Q: What does r²SCAN with HSE06 band edges give for Ru on Al's site in wurtzite AlN (P63mc)?
A: The (-/0) CTL above the VBM is 3.68 eV, the (-/0) CTL below the CBM is 1.92 eV, the (2-/-) CTL above the VBM is 4.43 eV, the (2-/-) CTL below the CBM is 1.17 eV, the (3-/2-) CTL above the VBM is 5.56 eV and the (3-/2-) CTL below the CBM is 0.04 eV.